Computed values

According to DFT (PBE), Hf3Co4Pb4 (Immm, orthorhombic) has an E_f of 0.21 eV atom⁻¹.
According to PW91, Zr4O7Te (Pmm2) (remark: doubtful: it includes the strain energy of another functional's geometry) has an E_f of -3.07 eV atom⁻¹.
At the PET-OMat-S (machine-learned potential) level, AuGaSe2 (P-6m2, hexagonal) (remark: doubtful: it includes the strain energy of another functional's geometry) shows an E_f of -0.04 eV atom⁻¹.
According to PBE+U, Ba3SrV2O9 (P63/mmc) has an E_f of -2.96 eV atom⁻¹.
At the optB86b-vdW level, WSeTe (P-6m2, hexagonal) (remark: doubtful: it includes the strain energy of another functional's geometry) shows an E_f of -0.26 eV atom⁻¹.
At the DFT (PBEsol) level, Li2NbVO6 (R3) shows an E_f of -2.50 eV atom⁻¹.
At the DFT (r2SCAN) level, ordered Ga0.5Al1.5O3 (Cm, monoclinic) (remark: doubtful: it includes the strain energy of another functional's geometry) shows an E_f of -2.93 eV atom⁻¹.
According to DFT (PBE), TiNiSi4 (R-3m, rhombohedral) (remark: doubtful: it includes the strain energy of another functional's geometry) has an E_f of -0.34 eV atom⁻¹.
According to PET-OMat-S (machine-learned potential), InB2N3 (P3m1, trigonal) has an E_f of -0.10 eV atom⁻¹.
At the DFT (PBE) level, Ta2TiVGe4 (P2/m, monoclinic) (remark: doubtful: it includes the strain energy of another functional's geometry) shows an E_f of -0.05 eV atom⁻¹.
According to DFT (r2SCAN), Cs3NbAl2C3 (P-62m, hexagonal) (remark: doubtful: it includes the strain energy of another functional's geometry) has an E_f of 0.40 eV atom⁻¹.
At the DFT (PBEsol) level, Ni2Cu3Al3 (P4mm, tetragonal) shows an E_f of -0.22 eV atom⁻¹.
At the MACE-MPA-0 (machine-learned potential) level, BaCo2CN (Fmmm) shows an E_f of -0.10 eV atom⁻¹.
At the DFT (r2SCAN) level, Ti3Ta3C4Si2 (P3m1, trigonal) shows an E_f of -0.84 eV atom⁻¹.
At the DFT (LDA) level, W3VS5Se3 (P3m1, trigonal) (remark: doubtful: it includes the strain energy of another functional's geometry) shows an E_f of -0.88 eV atom⁻¹.
At the DFT (LDA) level, FeNiO2 (Imma, orthorhombic) (remark: doubtful: it includes the strain energy of another functional's geometry) shows an E_f of -0.91 eV atom⁻¹.
At the DFT (r2SCAN) level, TiTa3Co8 (P-4m2, tetragonal) (remark: doubtful: it includes the strain energy of another functional's geometry) shows an E_f of -0.11 eV atom⁻¹.
At the PBE+D3(BJ) level, Ga2NP (P-6m2, hexagonal) shows an E_f of 0.44 eV atom⁻¹.
At the DFT (PBEsol) level, ordered PdGe0.5Si0.5 (Pmn2_1, orthorhombic) shows an E_f of -0.56 eV atom⁻¹.
According to DFT (PBE), LaLuZr2O7 (Imma, orthorhombic) (remark: doubtful: it includes the strain energy of another functional's geometry) has an E_f of -3.43 eV atom⁻¹.
At the PBE+U level, SrLaFe4O7 (C2) shows an E_f of -2.19 eV atom⁻¹.
According to SCAN, Mn2AlO4 (Imma, orthorhombic) (remark: doubtful: it includes the strain energy of another functional's geometry) has an E_f of -2.46 eV atom⁻¹.
According to DFT (LDA), Ga2NAs (Cm, monoclinic) (remark: doubtful: it includes the strain energy of another functional's geometry) has an E_f of -0.29 eV atom⁻¹.
According to DFT (PBE), δ′-NbN (P63/mmc) has an E_f of -1.01 eV atom⁻¹. When NbN (phase not stated) is measured, the formation enthalpy is -236.4 kJ/mol (298.15 K).